First-principles data

acetylacetone (enol) adsorbed on Si(100)-(2×1), with one H on each dimer atom, coverage 0.85 per nm², reacted: C5H9O2 (with H from the surface, on Si) by ωB97M-V//r2SCAN+rVV10 (remark: not checked against measurements; other products may be lower) => reactive adsorption energy from the gas (negative if exothermic) -1.41 eV
Sb(NMe2)3 adsorbed on α-cristobalite SiO2(101) with 4.9 single silanols per nm², coverage 0.61 per nm², reacted: SbC6H19N3 (with H from the surface, on O) by HSE06-D3//r2SCAN+rVV10 (remark: the same calculation in r2SCAN+rVV10 missed its lab check; other products may be lower) => reactive adsorption energy from the gas (negative if exothermic) -1.26 eV